Formula  Symmetry  System  Theory  Computed minimum vertical band gap [eV]
Bi1 C1 K2 O7 P1  P21/m, monoclinic  [100] axis strained uniaxially by +3%  HSE06@PBE  5.421
cubic KCdF3  Pm-3m  -  HSE06@PBE  6.699